BiBO3 (space group P2_1/c), Eu_{Bi} by r²SCAN with HSE06 band edges -> (-2/-1) CTL below the CBM 0.42 eV
A-site-ordered perovskite LaMn3Cr4O12, at T = 600 K by r²SCAN+U -> κL 8.0 W/(m K), lattice thermal conductivity without isotope scattering 8.0 W/(m K), lattice thermal conductivity at a crystallite size of 100 nm 4.9 W/(m K), phonon thermal diffusivity 2.1 mm²/s, ρc_v 3.75 MJ/(m³ K), specific-heat-weighted anharmonic phonon linewidth in percent of frequency 2.2
Pb (001) on TiC (110) by r²SCAN+rVV10 -> interface separation energy 1.35 J m⁻², adhesion energy Wad (capped at twice the metal's surface energy) 0.93 J m⁻², contact angle 0 deg
CaAl2Te4 (space group P4/nbm), Mn_{Al}, growth environment most conducive to this defect, lattice site 2c (0.75, 0.25, 0) by r²SCAN+rVV10 with HSE06 band edges -> midgap formation energy 0.56 eV
Rb2WCl6 (space group C2/m) by r²SCAN+U+rVV10 -> Néel point 6.2 K, mean-field ordering temperature 9.0 K, energy width of the spin-wave spectrum 3.2 meV, maximum magnon velocity 2.2 km/s, slowest magnon speed 0.64 km/s
Sn3GeO8 (space group Immm), Cl_{O}, Wyckoff site 4h, x = 0, y = 0.2, z = 0.5, growth conditions giving the lowest defect formation energy by r²SCAN with HSE06 band edges (remark: further charges may be stable) -> formation energy at the VBM for charge state +1 -0.36 eV
TiMn3Pt12 (space group P4/mmm) by r²SCAN + spin-orbit coupling -> anisotropy constant K -0.21 MJ/m³, magnetocrystalline anisotropy (MCA) -0.10 meV per magnetic atom
Fe2Pd9Zn (space group P4/mmm) by r²SCAN + spin-orbit coupling -> mL(Fe) with spins along the a direction 0.061 Bohr magnetons
delafossite PrCuO2, valence-band holes by hybrid DFT (HSE06) -> S at carrier concentration 1e+18 cm⁻³ and T = 600 K 826 μV K⁻¹, S at carrier concentration 1e+19 cm⁻³ and T = 600 K 628 μV K⁻¹, S at carrier concentration 1e+20 cm⁻³ and T = 600 K 430 μV K⁻¹, S at carrier concentration 1e+21 cm⁻³ and T = 600 K 232 μV K⁻¹
BiNbO4 (space group P-1), Nb on Bi's site, site 2i at 0.22 0.17 0.13 by r²SCAN with HSE06 band edges -> (+1/+2) CTL above the VBM 3.24 eV, (+1/+2) CTL below the CBM 0.60 eV, (0/+1) CTL above the VBM 3.26 eV, (0/+1) CTL below the CBM 0.59 eV, (-1/0) CTL above the VBM 3.69 eV, (-1/0) CTL below the CBM 0.15 eV
Ti5MoGa2 (space group P-4m2) by DFT (r2SCAN) -> second-order elastic constant C11 228 GPa
Cu2O3 (space group Fdd2) by HSE06 + spin-orbit coupling -> intrinsic Seebeck coefficient at 900 K -675 μV K⁻¹